Calculated properties

[r²SCAN+rVV10] K4Y3SbSe8 [No. 166], T = 300 K: lattice heat conductivity = 2.6 W m⁻¹ K⁻¹, lattice thermal conductivity κl in the absence of isotopic disorder = 2.6 W m⁻¹ K⁻¹, lattice thermal conductivity κL for 100 nm grains = 2.1 W m⁻¹ K⁻¹, lattice thermal diffusivity αL = 1.9 mm²/s, constant-volume heat capacity = 1.40 MJ/(m³ K), anharmonic phonon line width in % of frequency (heat-capacity-weighted average) = 1.6
[r²SCAN+U] Ba2CoGe2O7 [No. 113], T = 300 K: κL,a = 2.3 W m⁻¹ K⁻¹, lattice contribution to the b-axis thermal conductivity = 2.3 W m⁻¹ K⁻¹, κ_lat (c axis) = 1.9 W m⁻¹ K⁻¹
[r²SCAN+rVV10] Ge2SeS [P21/m], at 300 K: lattice heat conductivity = 4.2 W m⁻¹ K⁻¹, lattice thermal conductivity κl in the absence of isotopic disorder = 4.4 W m⁻¹ K⁻¹, lattice thermal conductivity κL for 100 nm grains = 3.1 W m⁻¹ K⁻¹, lattice thermal diffusivity αL = 2.4 mm²/s, constant-volume heat capacity = 1.75 MJ/(m³ K), anharmonic phonon line width in % of frequency (heat-capacity-weighted average) = 1.3
[r2SCAN meta-GGA] clinopyroxene zinc metasilicate [No. 15], T = 600 K: lattice heat conductivity = 2.2 W m⁻¹ K⁻¹, lattice thermal conductivity κl in the absence of isotopic disorder = 2.2 W m⁻¹ K⁻¹, lattice thermal conductivity κL for 100 nm grains = 2.1 W m⁻¹ K⁻¹, lattice thermal diffusivity αL = 0.68 mm²/s, constant-volume heat capacity = 3.28 MJ/(m³ K), anharmonic phonon line width in % of frequency (heat-capacity-weighted average) = 6.3
[r²SCAN+U] Sr3PbNiO6 [No. 167], T = 300 K: lattice heat conductivity = 4.4 W m⁻¹ K⁻¹, lattice thermal conductivity κl in the absence of isotopic disorder = 4.4 W m⁻¹ K⁻¹, lattice thermal conductivity κL for 100 nm grains = 3.1 W m⁻¹ K⁻¹, lattice thermal diffusivity αL = 1.8 mm²/s, constant-volume heat capacity = 2.52 MJ/(m³ K), anharmonic phonon line width in % of frequency (heat-capacity-weighted average) = 2.4
[r²SCAN+rVV10] RhSbS4 [No. 12], T = 600 K: κL,a = 1.8 W m⁻¹ K⁻¹, lattice contribution to the b-axis thermal conductivity = 19 W m⁻¹ K⁻¹, κ_lat (c axis) = 17 W m⁻¹ K⁻¹
[r2SCAN meta-GGA] thiospinel CuFeCr4S8, T = 600 K: lattice heat conductivity = 6.4 W m⁻¹ K⁻¹, lattice thermal conductivity κl in the absence of isotopic disorder = 6.4 W m⁻¹ K⁻¹, lattice thermal conductivity κL for 100 nm grains = 3.8 W m⁻¹ K⁻¹, lattice thermal diffusivity αL = 2.8 mm²/s, constant-volume heat capacity = 2.31 MJ/(m³ K), anharmonic phonon line width in % of frequency (heat-capacity-weighted average) = 1.7
[r2SCAN meta-GGA] Sc2O2S [P-3m1], at 300 K: lattice heat conductivity = 15 W m⁻¹ K⁻¹, lattice thermal conductivity κl in the absence of isotopic disorder = 15 W m⁻¹ K⁻¹, lattice thermal conductivity κL for 100 nm grains = 11 W m⁻¹ K⁻¹, lattice thermal diffusivity αL = 6.0 mm²/s, constant-volume heat capacity = 2.46 MJ/(m³ K), anharmonic phonon line width in % of frequency (heat-capacity-weighted average) = 1.2
[r2SCAN meta-GGA] IrSiSe [No. 14], T = 300 K: lattice heat conductivity = 25 W m⁻¹ K⁻¹, lattice thermal conductivity κl in the absence of isotopic disorder = 25 W m⁻¹ K⁻¹, lattice thermal conductivity κL for 100 nm grains = 10 W m⁻¹ K⁻¹, lattice thermal diffusivity αL = 12 mm²/s, constant-volume heat capacity = 2.11 MJ/(m³ K), anharmonic phonon line width in % of frequency (heat-capacity-weighted average) = 0.40
[r2SCAN meta-GGA] Ba2SrY2Cu2PtO10 [C2/m], at 300 K: lattice heat conductivity = 3.8 W m⁻¹ K⁻¹, lattice thermal conductivity κl in the absence of isotopic disorder = 3.8 W m⁻¹ K⁻¹, lattice thermal conductivity κL for 100 nm grains = 2.8 W m⁻¹ K⁻¹, lattice thermal diffusivity αL = 1.6 mm²/s, constant-volume heat capacity = 2.44 MJ/(m³ K), anharmonic phonon line width in % of frequency (heat-capacity-weighted average) = 2.0
[r²SCAN+rVV10] SnSiS3 [No. 14], T = 300 K: lattice heat conductivity = 1.3 W m⁻¹ K⁻¹, lattice thermal conductivity κl in the absence of isotopic disorder = 1.3 W m⁻¹ K⁻¹, lattice thermal conductivity κL for 100 nm grains = 0.97 W m⁻¹ K⁻¹, lattice thermal diffusivity αL = 0.88 mm²/s, constant-volume heat capacity = 1.49 MJ/(m³ K), anharmonic phonon line width in % of frequency (heat-capacity-weighted average) = 3.2
[r2SCAN meta-GGA] YRhTeO6 [No. 163], T = 600 K: lattice heat conductivity = 6.5 W m⁻¹ K⁻¹, lattice thermal conductivity κl in the absence of isotopic disorder = 6.5 W m⁻¹ K⁻¹, lattice thermal conductivity κL for 100 nm grains = 4.7 W m⁻¹ K⁻¹, lattice thermal diffusivity αL = 2.1 mm²/s, constant-volume heat capacity = 3.03 MJ/(m³ K), anharmonic phonon line width in % of frequency (heat-capacity-weighted average) = 1.6
[r2SCAN meta-GGA] Zr2Pt2InSb [No. 122], T = 300 K: lattice heat conductivity = 13 W m⁻¹ K⁻¹, lattice thermal conductivity κl in the absence of isotopic disorder = 13 W m⁻¹ K⁻¹, lattice thermal conductivity κL for 100 nm grains = 7.1 W m⁻¹ K⁻¹, lattice thermal diffusivity αL = 7.1 mm²/s, constant-volume heat capacity = 1.83 MJ/(m³ K), anharmonic phonon line width in % of frequency (heat-capacity-weighted average) = 0.40
[r²SCAN+U] FeVF6 [No. 148], T = 300 K: κL,a = 6.8 W m⁻¹ K⁻¹, lattice contribution to the b-axis thermal conductivity = 6.8 W m⁻¹ K⁻¹, κ_lat (c axis) = 10 W m⁻¹ K⁻¹
[r2SCAN meta-GGA] LaInO3 (lanthanum indium oxide) [No. 11], T = 600 K: lattice heat conductivity = 3.2 W m⁻¹ K⁻¹, lattice thermal conductivity κl in the absence of isotopic disorder = 3.2 W m⁻¹ K⁻¹, lattice thermal conductivity κL for 100 nm grains = 2.4 W m⁻¹ K⁻¹, lattice thermal diffusivity αL = 1.3 mm²/s, constant-volume heat capacity = 2.41 MJ/(m³ K), anharmonic phonon line width in % of frequency (heat-capacity-weighted average) = 6.1
[r²SCAN+rVV10] CsP7 [No. 57], T = 600 K: κL,a = 0.32 W m⁻¹ K⁻¹, lattice contribution to the b-axis thermal conductivity = 0.31 W m⁻¹ K⁻¹, κ_lat (c axis) = 1.1 W m⁻¹ K⁻¹
[r²SCAN+U] MnV(PO4)2F2 [No. 2], T = 600 K: lattice heat conductivity = 3.4 W m⁻¹ K⁻¹, lattice thermal conductivity κl in the absence of isotopic disorder = 3.4 W m⁻¹ K⁻¹, lattice thermal conductivity κL for 100 nm grains = 3.0 W m⁻¹ K⁻¹, lattice thermal diffusivity αL = 1.1 mm²/s, constant-volume heat capacity = 3.05 MJ/(m³ K), anharmonic phonon line width in % of frequency (heat-capacity-weighted average) = 3.9
[r²SCAN+U] fergusonite cerium orthoniobate, T = 600 K: κL,a = 1.9 W m⁻¹ K⁻¹, lattice contribution to the b-axis thermal conductivity = 1.6 W m⁻¹ K⁻¹, κ_lat (c axis) = 2.0 W m⁻¹ K⁻¹
[r2SCAN meta-GGA] LaAgMo2O8 (silver lanthanum double molybdate) [No. 82], T = 600 K: κL,a = 1.2 W m⁻¹ K⁻¹, lattice contribution to the b-axis thermal conductivity = 1.2 W m⁻¹ K⁻¹, κ_lat (c axis) = 1.1 W m⁻¹ K⁻¹
[r2SCAN meta-GGA] NaTbP2S6 [No. 2], T = 300 K: lattice heat conductivity = 0.83 W m⁻¹ K⁻¹, lattice thermal conductivity κl in the absence of isotopic disorder = 0.84 W m⁻¹ K⁻¹, lattice thermal conductivity κL for 100 nm grains = 0.70 W m⁻¹ K⁻¹, lattice thermal diffusivity αL = 0.53 mm²/s, constant-volume heat capacity = 1.57 MJ/(m³ K), anharmonic phonon line width in % of frequency (heat-capacity-weighted average) = 4.6
[r2SCAN meta-GGA] ZrNF (zirconium nitride fluoride) [No. 14], T = 300 K: lattice heat conductivity = 7.1 W m⁻¹ K⁻¹, lattice thermal conductivity κl in the absence of isotopic disorder = 7.1 W m⁻¹ K⁻¹, lattice thermal conductivity κL for 100 nm grains = 5.8 W m⁻¹ K⁻¹, lattice thermal diffusivity αL = 2.8 mm²/s, constant-volume heat capacity = 2.54 MJ/(m³ K), anharmonic phonon line width in % of frequency (heat-capacity-weighted average) = 2.2
[r²SCAN+U+rVV10] HfVBr6 [P-31m], at 300 K: κL,a = 0.61 W m⁻¹ K⁻¹, lattice contribution to the b-axis thermal conductivity = 0.61 W m⁻¹ K⁻¹, κ_lat (c axis) = 7.0 W m⁻¹ K⁻¹
[r2SCAN meta-GGA] MgHgS2 [No. 156], T = 300 K: κL,a = 4.3 W m⁻¹ K⁻¹, lattice contribution to the b-axis thermal conductivity = 4.3 W m⁻¹ K⁻¹, κ_lat (c axis) = 1.8 W m⁻¹ K⁻¹
[r2SCAN meta-GGA] zircon-type terbium orthovanadate, T = 300 K: lattice heat conductivity = 8.6 W m⁻¹ K⁻¹, lattice thermal conductivity κl in the absence of isotopic disorder = 8.6 W m⁻¹ K⁻¹, lattice thermal conductivity κL for 100 nm grains = 5.7 W m⁻¹ K⁻¹, lattice thermal diffusivity αL = 3.7 mm²/s, constant-volume heat capacity = 2.29 MJ/(m³ K), anharmonic phonon line width in % of frequency (heat-capacity-weighted average) = 2.1